Relaxed structures from a DFT study of Ca on Al's site at the threading edge (a-type) dislocation in AlN (P63mc)

They can include metastable forms and reference structures, such as a clean host or a free molecule. Learned potentials proposed many of the starting structures, and made any amorphous part.

The defect in the dipole's cell (Al339CaN340, charge +1, net moment 2 μB), relaxed in r2SCAN:
680
Lattice="26.4386 0 -0.0002 1.6211 26.9622 -0.0001 0 0 9.9566" pbc="T T T"
Al 22.193 16.19 0.001
Al 26.432 19.255 0.003
Al 23.631 18.608 0.16
N 8.992 9.049 1.817
N 22.171 0.141 1.902
N 18.888 0.188 1.909
N 25.493 0.26 1.9
N 2.375 0.426 1.897
N 15.572 0.37 1.902
N 5.69 0.597 1.897
N 12.257 0.572 1.9
N 8.974 0.668 1.899
N 20.556 2.813 1.897
N 23.794 2.822 1.897
N 0.635 2.934 1.896
N 17.308 2.901 1.9
N 3.95 3.1 1.897
N 14.008 3.078 1.899
N 7.308 3.304 1.9
N 10.655 3.298 1.901
N 19.003 5.516 1.894
N 22.181 5.475 1.892
N 25.368 5.516 1.893
N 2.158 5.64 1.897
N 15.797 5.636 1.898
N 5.455 5.852 1.904
N 12.513 5.854 1.905
N 8.988 6.239 1.931
N 20.662 8.188 1.885
N 23.723 8.182 1.885
N 17.621 8.284 1.885
N 26.777 8.268 1.884
N 3.342 8.448 1.878
N 14.634 8.463 1.879
N 6.22 8.733 1.853
N 11.765 8.744 1.854
N 22.2 10.889 1.879
N 25.183 10.937 1.878
N 19.223 10.961 1.879
N 1.695 11.103 1.877
N 16.282 11.136 1.878
N 4.601 11.348 1.869
N 13.382 11.372 1.871
N 7.495 11.603 1.854
N 10.489 11.61 1.854
N 20.733 13.629 1.875
N 23.68 13.607 1.874
N 17.814 13.809 1.878
N 26.605 13.763 1.876
N 3.076 13.995 1.875
N 14.909 14.036 1.877
N 6 14.215 1.868
N 11.984 14.232 1.869
N 8.992 14.295 1.866
N 22.214 16.28 1.866
N 25.102 16.412 1.874
N 19.323 16.458 1.877
N 1.561 16.647 1.88
N 16.428 16.71 1.882
N 4.496 16.856 1.875
N 13.487 16.888 1.877
N 7.486 16.967 1.873
N 10.497 16.976 1.874
N 20.854 19.056 1.863
N 23.59 19.076 1.865
N 26.416 19.286 1.891
N 18.017 19.371 1.885
N 2.918 19.49 1.878
N 15.055 19.544 1.881
N 5.935 19.619 1.879
N 12.037 19.644 1.88
N 8.986 19.671 1.879
N 20.047 21.913 1.897
N 27.491 22.044 1.898
N 16.849 22.137 1.893
N 4.233 22.213 1.891
N 7.397 22.311 1.888
N 10.55 22.331 1.888
N 13.697 22.271 1.89
N 22.129 24.402 1.932
N 25.54 24.541 1.906
N 18.741 24.626 1.907
N 2.439 24.724 1.896
N 15.436 24.833 1.898
N 5.722 24.885 1.894
N 8.965 24.972 1.894
N 12.191 24.956 1.895
N 24.396 21.947 1.998
Al 25.99 21.04 2.447
Al 18.915 2.006 2.478
Al 22.173 1.961 2.475
Al 25.459 2.061 2.476
Al 2.327 2.218 2.476
Al 15.622 2.172 2.478
Al 5.659 2.399 2.476
Al 12.296 2.377 2.477
Al 8.979 2.481 2.476
Al 20.582 4.617 2.478
Al 23.781 4.625 2.478
Al 0.571 4.726 2.478
Al 17.373 4.703 2.479
Al 3.845 4.886 2.48
Al 14.114 4.871 2.48
Al 7.205 5.092 2.5
Al 10.759 5.09 2.499
Al 19.108 7.313 2.481
Al 22.19 7.272 2.481
Al 25.279 7.311 2.481
Al 1.911 7.429 2.483
Al 16.056 7.43 2.483
Al 4.912 7.615 2.484
Al 13.068 7.619 2.483
Al 7.74 7.918 2.489
Al 10.249 7.924 2.49
Al 20.69 9.977 2.481
Al 23.706 9.97 2.481
Al 17.697 10.078 2.481
Al 26.71 10.059 2.481
Al 3.232 10.241 2.478
Al 14.75 10.26 2.478
Al 6.133 10.505 2.472
Al 11.854 10.517 2.472
Al 8.994 10.745 2.47
Al 19.223 12.742 2.481
Al 22.2 12.663 2.482
Al 25.186 12.714 2.481
Al 1.693 12.892 2.478
Al 16.291 12.929 2.478
Al 4.605 13.132 2.474
Al 13.385 13.158 2.475
Al 7.515 13.351 2.475
Al 10.473 13.358 2.475
Al 20.718 15.391 2.485
Al 23.693 15.365 2.484
Al 26.625 15.543 2.481
Al 17.8 15.592 2.48
Al 3.093 15.782 2.477
Al 14.9 15.827 2.478
Al 6.021 15.986 2.476
Al 11.968 16.004 2.477
Al 8.994 16.062 2.476
Al 22.232 18.022 2.497
Al 19.34 18.223 2.485
Al 25.072 18.196 2.495
Al 1.515 18.437 2.478
Al 16.473 18.504 2.481
Al 4.464 18.639 2.475
Al 7.474 18.746 2.475
Al 13.514 18.672 2.477
Al 10.503 18.756 2.476
Al 18.323 21.142 2.478
Al 2.701 21.266 2.462
Al 15.221 21.325 2.474
Al 5.844 21.401 2.472
Al 12.102 21.428 2.474
Al 8.978 21.454 2.473
Al 20.352 23.707 2.481
Al 23.893 23.67 2.499
Al 27.275 23.823 2.457
Al 17.023 23.923 2.476
Al 4.125 23.996 2.47
Al 7.364 24.099 2.473
Al 10.571 24.121 2.474
Al 13.778 24.061 2.474
Al 22.141 26.264 2.478
Al 18.806 26.432 2.478
Al 25.485 26.357 2.462
Al 2.377 26.514 2.473
Al 15.49 26.631 2.476
Al 5.688 26.678 2.473
Al 8.964 26.771 2.474
Al 12.215 26.756 2.474
Al 21.227 20.681 2.586
N 7.707 7.829 4.34
N 10.28 7.831 4.341
N 8.995 10.715 4.326
N 7.524 13.331 4.349
N 10.466 13.338 4.35
N 18.917 2.021 4.39
N 22.174 1.978 4.389
N 25.459 2.088 4.385
N 2.326 2.247 4.385
N 15.622 2.195 4.389
N 5.662 2.425 4.39
N 12.294 2.401 4.391
N 8.98 2.503 4.391
N 20.584 4.627 4.382
N 23.781 4.639 4.381
N 0.567 4.745 4.381
N 17.379 4.714 4.384
N 3.839 4.909 4.385
N 14.121 4.888 4.387
N 7.221 5.125 4.393
N 10.747 5.119 4.393
N 19.115 7.31 4.373
N 22.191 7.273 4.374
N 25.274 7.313 4.373
N 1.895 7.424 4.369
N 16.072 7.42 4.371
N 4.88 7.591 4.362
N 13.101 7.592 4.362
N 20.688 9.97 4.369
N 23.707 9.964 4.369
N 26.713 10.049 4.367
N 17.693 10.064 4.369
N 3.236 10.224 4.364
N 14.747 10.24 4.366
N 6.137 10.477 4.352
N 11.851 10.488 4.353
N 19.213 12.727 4.366
N 22.199 12.654 4.367
N 25.195 12.702 4.366
N 1.705 12.875 4.365
N 16.28 12.91 4.367
N 4.618 13.112 4.361
N 13.373 13.136 4.362
N 23.698 15.346 4.363
N 20.708 15.371 4.364
N 26.634 15.525 4.365
N 17.794 15.579 4.367
N 3.101 15.767 4.365
N 14.892 15.808 4.368
N 6.028 15.971 4.36
N 8.994 16.05 4.359
N 11.961 15.989 4.361
N 22.215 17.958 4.352
N 25.071 18.145 4.362
N 19.369 18.223 4.363
N 1.5 18.426 4.367
N 16.485 18.488 4.373
N 4.459 18.629 4.368
N 7.473 18.74 4.367
N 10.504 18.749 4.368
N 13.518 18.661 4.37
N 21.455 20.755 4.39
N 25.942 21.039 4.395
N 18.383 21.143 4.39
N 2.682 21.267 4.376
N 15.241 21.325 4.382
N 5.837 21.406 4.377
N 12.109 21.431 4.378
N 8.977 21.459 4.376
N 20.363 23.711 4.402
N 23.897 23.677 4.429
N 27.262 23.847 4.384
N 17.034 23.933 4.391
N 4.119 24.014 4.384
N 7.363 24.114 4.382
N 10.573 24.134 4.382
N 13.784 24.073 4.385
N 22.146 26.273 4.399
N 25.485 26.392 4.381
N 2.374 26.543 4.386
N 18.809 26.452 4.393
N 5.688 26.703 4.386
N 15.492 26.652 4.389
N 8.966 26.791 4.386
N 12.216 26.775 4.387
Al 5.443 5.862 4.939
Al 12.525 5.862 4.939
Al 8.988 6.296 4.859
Al 8.993 8.989 4.939
Al 18.884 0.219 4.963
Al 22.175 0.178 4.966
Al 25.504 0.304 4.962
Al 15.566 0.401 4.966
Al 2.38 0.46 4.964
Al 5.692 0.623 4.962
Al 12.253 0.596 4.963
Al 8.973 0.689 4.962
Al 20.556 2.836 4.965
Al 23.798 2.85 4.963
Al 17.306 2.925 4.963
Al 0.639 2.964 4.962
Al 3.951 3.129 4.96
Al 14.006 3.104 4.961
Al 7.309 3.331 4.954
Al 10.654 3.324 4.954
Al 19.007 5.526 4.962
Al 22.182 5.487 4.963
Al 25.366 5.529 4.961
Al 15.806 5.646 4.957
Al 2.15 5.654 4.957
Al 20.662 8.184 4.967
Al 23.723 8.179 4.966
Al 17.623 8.275 4.966
Al 26.776 8.262 4.966
Al 3.338 8.434 4.965
Al 14.639 8.446 4.965
Al 6.225 8.698 4.954
Al 11.76 8.706 4.954
Al 19.214 10.943 4.969
Al 22.199 10.874 4.971
Al 25.191 10.921 4.969
Al 1.708 11.084 4.966
Al 16.27 11.114 4.967
Al 4.616 11.325 4.962
Al 13.369 11.345 4.963
Al 7.508 11.572 4.959
Al 10.477 11.579 4.959
Al 20.721 13.601 4.973
Al 23.687 13.579 4.974
Al 26.625 13.736 4.969
Al 17.797 13.785 4.969
Al 3.097 13.973 4.965
Al 14.889 14.01 4.966
Al 6.018 14.193 4.963
Al 11.968 14.209 4.964
Al 8.993 14.277 4.961
Al 22.207 16.222 4.984
Al 19.311 16.44 4.973
Al 25.12 16.36 4.979
Al 1.578 16.629 4.97
Al 16.412 16.685 4.97
Al 4.51 16.838 4.967
Al 13.475 16.868 4.968
Al 7.491 16.954 4.965
Al 10.493 16.963 4.965
Al 20.891 19.063 4.977
Al 18.028 19.349 4.975
Al 26.402 19.265 4.983
Al 2.913 19.477 4.974
Al 15.057 19.529 4.972
Al 5.934 19.613 4.968
Al 12.036 19.637 4.969
Al 8.986 19.666 4.967
Al 20.081 21.917 4.967
Al 24.464 22.01 5.014
Al 16.86 22.141 4.968
Al 27.506 22.065 4.968
Al 4.23 22.222 4.966
Al 7.396 22.319 4.966
Al 10.55 22.338 4.966
Al 13.699 22.276 4.968
Al 22.11 24.45 4.971
Al 25.584 24.624 4.96
Al 18.734 24.657 4.97
Al 2.449 24.757 4.967
Al 5.726 24.907 4.965
Al 15.432 24.855 4.968
Al 8.966 24.989 4.964
Al 12.189 24.972 4.965
Al 23.582 18.861 5.071
N 6.22 8.733 6.832
N 11.765 8.744 6.832
N 8.992 9.049 6.795
N 4.601 11.348 6.847
N 13.382 11.372 6.849
N 7.495 11.603 6.832
N 10.489 11.61 6.833
N 6 14.215 6.846
N 11.984 14.232 6.847
N 8.992 14.295 6.844
N 22.218 16.285 6.848
N 20.847 19.043 6.84
N 26.429 19.279 6.842
N 22.174 0.134 6.886
N 18.886 0.19 6.879
N 25.491 0.257 6.875
N 2.375 0.427 6.875
N 15.571 0.372 6.879
N 5.69 0.598 6.875
N 12.256 0.572 6.878
N 8.973 0.668 6.877
N 20.557 2.812 6.876
N 23.794 2.821 6.875
N 0.634 2.932 6.874
N 17.308 2.901 6.876
N 3.95 3.1 6.875
N 14.008 3.079 6.877
N 7.308 3.304 6.878
N 10.655 3.298 6.879
N 19.004 5.515 6.872
N 22.181 5.474 6.871
N 25.368 5.515 6.871
N 2.157 5.64 6.875
N 15.797 5.636 6.876
N 5.454 5.852 6.882
N 12.513 5.854 6.883
N 8.988 6.239 6.909
N 20.662 8.188 6.863
N 23.723 8.182 6.863
N 17.622 8.284 6.863
N 26.777 8.268 6.862
N 3.342 8.448 6.856
N 14.634 8.463 6.858
N 22.2 10.889 6.857
N 25.183 10.938 6.856
N 19.223 10.961 6.857
N 1.695 11.103 6.854
N 16.282 11.135 6.857
N 20.734 13.63 6.852
N 23.68 13.608 6.852
N 17.814 13.808 6.857
N 26.605 13.763 6.852
N 3.076 13.995 6.853
N 14.909 14.036 6.855
N 25.102 16.415 6.853
N 19.32 16.457 6.855
N 1.564 16.647 6.855
N 16.427 16.71 6.86
N 4.497 16.856 6.853
N 13.487 16.888 6.855
N 7.486 16.967 6.851
N 10.497 16.976 6.852
N 23.599 19.11 6.851
N 18.016 19.37 6.865
N 2.921 19.491 6.859
N 15.054 19.544 6.86
N 5.937 19.619 6.857
N 12.036 19.644 6.858
N 8.987 19.671 6.857
N 20.021 21.921 6.872
N 24.446 21.968 6.89
N 16.842 22.139 6.869
N 27.517 22.053 6.855
N 4.238 22.213 6.864
N 7.398 22.311 6.865
N 10.549 22.331 6.866
N 13.695 22.271 6.867
N 22.109 24.407 6.883
N 25.56 24.54 6.866
N 18.737 24.629 6.885
N 2.444 24.726 6.875
N 15.434 24.835 6.876
N 5.724 24.886 6.872
N 8.966 24.973 6.872
N 12.19 24.956 6.873
Al 8.994 10.745 7.448
Al 18.913 2.007 7.456
Al 22.174 1.961 7.457
Al 25.458 2.06 7.457
Al 2.327 2.218 7.455
Al 15.621 2.174 7.456
Al 5.659 2.399 7.454
Al 12.296 2.378 7.455
Al 8.979 2.481 7.454
Al 20.582 4.617 7.457
Al 23.781 4.625 7.456
Al 0.571 4.726 7.457
Al 17.373 4.703 7.457
Al 3.845 4.886 7.459
Al 14.114 4.871 7.459
Al 7.205 5.092 7.478
Al 10.759 5.09 7.477
Al 19.109 7.313 7.46
Al 22.19 7.271 7.459
Al 25.279 7.311 7.459
Al 1.911 7.429 7.461
Al 16.056 7.43 7.461
Al 4.912 7.615 7.462
Al 13.068 7.619 7.462
Al 7.74 7.918 7.467
Al 10.249 7.924 7.468
Al 20.69 9.978 7.459
Al 23.706 9.97 7.459
Al 17.697 10.078 7.459
Al 26.71 10.059 7.458
Al 3.232 10.241 7.455
Al 14.75 10.26 7.456
Al 6.134 10.504 7.45
Al 11.854 10.517 7.451
Al 19.224 12.742 7.458
Al 22.201 12.664 7.459
Al 25.186 12.715 7.458
Al 1.693 12.892 7.454
Al 16.291 12.928 7.456
Al 4.605 13.131 7.452
Al 13.385 13.158 7.453
Al 7.516 13.35 7.454
Al 10.473 13.358 7.454
Al 20.719 15.393 7.458
Al 23.695 15.367 7.461
Al 26.628 15.542 7.452
Al 17.799 15.591 7.459
Al 3.095 15.781 7.455
Al 14.9 15.827 7.456
Al 6.022 15.986 7.455
Al 11.968 16.004 7.455
Al 8.994 16.062 7.454
Al 22.242 18.031 7.461
Al 19.335 18.217 7.471
Al 25.078 18.197 7.454
Al 1.522 18.431 7.464
Al 16.471 18.503 7.459
Al 4.468 18.638 7.456
Al 7.475 18.745 7.454
Al 13.513 18.671 7.456
Al 10.503 18.755 7.454
Al 21.182 20.677 7.538
Al 26.076 21.013 7.486
Al 18.309 21.145 7.457
Al 2.718 21.266 7.459
Al 15.217 21.326 7.453
Al 5.848 21.401 7.451
Al 12.101 21.429 7.452
Al 8.978 21.455 7.452
Al 20.34 23.711 7.465
Al 23.87 23.748 7.481
Al 27.293 23.821 7.462
Al 17.019 23.924 7.454
Al 4.13 23.996 7.452
Al 7.365 24.099 7.451
Al 10.571 24.122 7.452
Al 13.777 24.061 7.452
Al 22.129 26.271 7.461
Al 18.804 26.435 7.455
Al 25.489 26.361 7.471
Al 2.379 26.515 7.455
Al 15.489 26.632 7.454
Al 5.689 26.678 7.452
Al 8.965 26.771 7.452
Al 12.214 26.756 7.452
N 1.896 7.422 9.347
N 16.072 7.421 9.349
N 4.881 7.59 9.34
N 13.101 7.592 9.341
N 7.708 7.828 9.319
N 10.281 7.831 9.319
N 20.688 9.969 9.347
N 23.707 9.962 9.347
N 26.715 10.046 9.345
N 17.692 10.063 9.347
N 3.238 10.22 9.342
N 14.747 10.241 9.344
N 6.139 10.476 9.33
N 11.852 10.488 9.331
N 8.995 10.715 9.304
N 22.198 12.65 9.344
N 19.21 12.723 9.344
N 25.197 12.696 9.343
N 1.713 12.864 9.342
N 16.28 12.911 9.345
N 4.622 13.108 9.338
N 13.373 13.136 9.34
N 7.525 13.33 9.328
N 10.467 13.337 9.328
N 23.702 15.335 9.343
N 20.697 15.359 9.337
N 26.66 15.496 9.337
N 17.795 15.581 9.346
N 3.113 15.757 9.343
N 14.892 15.808 9.346
N 6.033 15.97 9.338
N 8.996 16.05 9.337
N 11.962 15.989 9.34
N 22.206 17.932 9.316
N 25.124 18.086 9.324
N 19.381 18.23 9.348
N 1.527 18.396 9.35
N 4.469 18.627 9.346
N 7.477 18.74 9.346
N 10.506 18.749 9.346
N 13.519 18.661 9.348
N 21.435 20.776 9.336
N 26.085 20.949 9.332
N 23.822 23.851 9.337
N 18.908 2.034 9.367
N 22.176 1.98 9.367
N 25.46 2.084 9.364
N 2.326 2.245 9.364
N 15.62 2.197 9.367
N 5.662 2.425 9.368
N 12.293 2.401 9.37
N 8.98 2.503 9.369
N 20.584 4.628 9.361
N 23.781 4.638 9.36
N 0.567 4.744 9.36
N 17.376 4.718 9.362
N 3.839 4.907 9.364
N 14.12 4.889 9.365
N 7.221 5.124 9.371
N 10.746 5.12 9.372
N 19.115 7.31 9.352
N 22.191 7.272 9.352
N 25.274 7.311 9.351
N 16.489 18.489 9.351
N 18.374 21.147 9.37
N 2.707 21.273 9.365
N 15.239 21.326 9.361
N 5.844 21.408 9.356
N 12.109 21.431 9.356
N 8.98 21.46 9.355
N 20.36 23.724 9.385
N 27.252 23.837 9.372
N 17.032 23.935 9.37
N 4.12 24.016 9.363
N 7.364 24.115 9.361
N 10.574 24.134 9.36
N 13.784 24.073 9.363
N 22.111 26.321 9.378
N 25.495 26.383 9.375
N 2.374 26.539 9.365
N 18.804 26.459 9.371
N 5.689 26.703 9.364
N 15.49 26.653 9.368
N 8.966 26.792 9.364
N 12.215 26.775 9.365
Ca 23.821 21.593 9.719
Al 8.989 6.296 9.837
Al 18.872 0.237 9.947
Al 22.174 0.173 9.937
Al 25.5 0.293 9.944
Al 15.563 0.404 9.944
Al 2.379 0.456 9.943
Al 5.692 0.623 9.941
Al 12.252 0.597 9.942
Al 8.973 0.689 9.94
Al 20.555 2.836 9.942
Al 23.799 2.847 9.941
Al 17.302 2.931 9.942
Al 0.638 2.962 9.941
Al 3.95 3.128 9.938
Al 14.005 3.106 9.939
Al 7.309 3.331 9.932
Al 10.653 3.324 9.932
Al 19.007 5.526 9.94
Al 22.182 5.486 9.941
Al 25.367 5.528 9.94
Al 15.805 5.648 9.936
Al 2.15 5.653 9.935
Al 5.443 5.861 9.918
Al 12.524 5.862 9.917
Al 20.662 8.183 9.945
Al 23.723 8.177 9.945
Al 17.623 8.274 9.945
Al 26.776 8.26 9.944
Al 3.339 8.432 9.943
Al 14.639 8.446 9.943
Al 6.226 8.697 9.933
Al 11.76 8.707 9.933
Al 8.993 8.989 9.918
Al 19.212 10.94 9.948
Al 22.199 10.871 9.949
Al 25.192 10.916 9.948
Al 1.711 11.077 9.945
Al 16.27 11.114 9.945
Al 4.618 11.322 9.94
Al 13.369 11.346 9.941
Al 7.509 11.572 9.937
Al 10.477 11.579 9.937
Al 26.634 13.718 9.949
Al 17.797 13.786 9.947
Al 3.102 13.967 9.943
Al 14.889 14.01 9.944
Al 6.019 14.192 9.941
Al 11.969 14.209 9.942
Al 8.994 14.277 9.939
Al 1.592 16.615 9.949
Al 16.412 16.685 9.948
Al 4.514 16.837 9.945
Al 13.475 16.868 9.946
Al 7.493 16.954 9.943
Al 10.494 16.963 9.944
Al 2.92 19.478 9.947
Al 5.938 19.614 9.947
Al 12.037 19.637 9.947
Al 8.988 19.667 9.945
Al 20.067 21.925 9.942
Al 27.468 22.031 9.943
Al 16.856 22.143 9.949
Al 4.234 22.223 9.948
Al 7.399 22.32 9.945
Al 10.551 22.338 9.945
Al 13.699 22.277 9.947
Al 22.127 24.503 9.946
Al 25.508 24.562 9.939
Al 2.434 24.746 9.944
Al 18.733 24.663 9.949
Al 5.724 24.908 9.944
Al 15.432 24.856 9.946
Al 8.967 24.99 9.943
Al 12.189 24.973 9.944
Al 20.717 13.593 9.952
Al 23.689 13.568 9.954
Al 25.154 16.308 9.954
Al 19.312 16.443 9.952
Al 20.914 19.077 9.954
Al 18.032 19.35 9.954
Al 15.059 19.529 9.95
